{"compound": "LiPb3BiO5", "space_group": "Cm, monoclinic", "method": "DFT-HSE06", "theoretical direct band gap [eV]": 3.17, "theoretical density [g/cm³]": 7.47, "formation energy with respect to competing phases [meV/atom]": 120}